Computed values

VNbO4 (space group I-4m2)
functional: DFT (PBEsol)
magnetic moment: 0.30 μB/atom

MoS2, nanosheet
functional: LAK
remark: doubtful: it includes the strain energy of another functional's geometry
formation energy: -0.92 eV/atom

VCrMo2N4 (space group P-3m1), superlattice, 2/2 stacking
functional: MACE-MPA-0 (machine-learned potential)
formation energy: -0.56 eV/atom

Zn2AlInP2S2 (space group R3m), superlattice, 1/1 stacking
functional: DFT (PBEsol)
formation energy: -0.56 eV/atom

Zn3SSeTe (space group Cm)
functional: DFT (PBE)
electron effective mass: 0.10 m_e

ScAlIn2N4 (space group P2/m), superlattice, 1/1 stacking
functional: PET-OMat-S (machine-learned potential)
volume: 11.5 Å³/atom

HfTiZr2N4 (space group Pmm2), 1 + 1 superlattice
functional: optB88-vdW
density of states within about 0.4 eV of the Fermi level: 0.298 states/eV per atom

AsSbSe2Te, nanosheet
functional: PBE+D3(BJ)
remark: doubtful
electron affinity: 4.61 eV

Cu3TeSe (space group P4mm), superlattice, 1/1 stacking
functional: PET-OMat-S (machine-learned potential)
volume: 18.1 Å³/atom

HfSe2, nanosheet, bilayer, 0° twist, Se atop Se
functional: DFT-LDA
ionization potential: 5.55 eV

WS2, nanosheet, bilayer, one layer rotated by 180°, S directly above W
functional: rev-vdW-DF2
binding energy of the two layers: 0.356 J/m²

Ga2AlInN2As2 (space group P3m1), superlattice, 1/1 stacking
functional: PET-OMat-S (machine-learned potential)
bulk modulus: 76 GPa